Simulation summary

| Compound | Symmetry | Case | Theory | Remark | Result |
|---|---|---|---|---|---|
| ZnMgSr4SbAs3 | Cm | - | HSE06 | - | calculated band gap Eg 1.09 eV |
| Fe2Pd3Ni intermetallic | C2/m | (100)-oriented surface, film 3.9 angstroms in thickness | HSE06 | doubtful: it includes the strain energy of another functional's geometry | specific surface energy 1.62 J/m^2 |
| BiSb7P6Se2 | Cm | - | r2SCAN | doubtful: it relaxed to a cell whose proportions differ from the given one's by over 8% | calculated band gap Eg 0.00 eV |
| RuSbAs | P21/c | (010) surface, 16.1 Å film | PBEsol | - | electron affinity χ 4.79 eV |
| lead zirconium titanium oxide (Pb4Zr3TiO12) | Cm | - | r2SCAN | - | E_f -2.67 eV/atom |
| VGeO4 | I4_1md | (110)-oriented surface, film 4.4 angstroms in thickness | WC | - | highest spin moment of any atom 0.900 μB |
| Cu3Sn intermetallic | P6_3/mmc | - | r2SCAN | - | mean density of states in a window of roughly ±0.4 eV centred on EF 0.248 states/eV per atom |
| MoSTe | P-6m2 | neutral sulfur on the tellurium site (S_Te), 54 atoms/cell | rVV10 | - | calculated energy of the lowest unoccupied state relative to the highest occupied state 0.000 eV |
| CoPt3 | Pm-3m | (111) surface, 8.8 Å film | PBEsol | - | mean density of states in a window of roughly ±0.2 eV centred on EF 1.506 states/eV per atom; electron spin polarization in an energy window around EF -48.57 %; highest spin moment of any atom 2.032 μB |
| BaMn2PAs | I4mm | (100) surface, 5.7 Å film | PBEsol+DMFT | - | largest lasting magnetic moment of any d shell in the paramagnetic regime 3.176 μB; maximum short-time (τ = 0) d-shell moment 3.384 μB |
| sulvanite VCu3S4 | - | - | r2SCAN | - | E_f -0.73 eV/atom |
| niobium carbide (Nb2C) | Pnnm | - | SG4 | - | mean density of states in a window of roughly ±0.4 eV centred on EF 0.475 states/eV per atom |
| MoRh3Zn2 intermetallic | P4/mmm | (110)-oriented surface, film 4.0 angstroms in thickness | PBEsol | - | specific surface energy 2.36 J/m^2 |
| 8H-ZnS | P63mc | V substituting for Zn (site 2 of 4), 1 in 24 | PBEsol+DMFT | - | largest lasting magnetic moment of any d shell in the paramagnetic regime 2.862 μB; maximum short-time (τ = 0) d-shell moment 2.974 μB |
| Mo2P3As | Cm | - | HSE06 | - | calculated band gap Eg 0.00 eV |
| ZrAuGa intermetallic | - | (110)-oriented film, thickness of about 13 Å, with substitution of the outermost Ga by In | LDA | - | work function φ 3.99 eV |
| YLaSbO2 | I4mm | - | r2SCAN | - | atomic volume 21.3 Å^3/atom |
| MnFeCoPd intermetallic | P4mm | (110)-oriented surface, film 3.8 angstroms in thickness | PBEsol | - | mean density of states in a window of roughly ±0.2 eV centred on EF 0.709 states/eV per atom; electron spin polarization in an energy window around EF -41.08 %; highest spin moment of any atom 3.782 μB |
| iridium rhodium germanide (IrRhGe4) | Fddd | aluminum at the germanium position (Al_Ge), 1/16 substitution | MS1 | - | mean density of states in a window of roughly ±0.4 eV centred on EF 0.417 states/eV per atom |
| Co6Ga5Al | Cmmm | (010) surface, 6.0 Å film | N12 | - | work function φ 4.49 eV |
| indium aluminum arsenide (InAlAs2) | P3m1 | - | HSE06 | - | calculated largest gap near EF 1.365 eV; calculated energy of the lowest unoccupied state relative to the highest occupied state 1.365 eV |
| WC-type NbN | - | tin at the niobium position (Sn_Nb), 1/18 substitution | r²SCAN+SOC | - | mean density of states in a window of roughly ±0.4 eV centred on EF 0.237 states/eV per atom |
| SiN2 | Pa-3 | chlorine at the nitrogen position (Cl_N), 1/16 substitution | evGW0@r²SCAN | - | calculated largest gap near EF 4.409 eV; calculated energy of the lowest unoccupied state relative to the highest occupied state 4.409 eV |
| Hf6PtSn intermetallic | Pm-3 | neutral tin on the platinum site (Sn_Pt), 32 atoms/cell | PBEsol | - | mean density of states in a window of roughly ±0.4 eV centred on EF 0.810 states/eV per atom |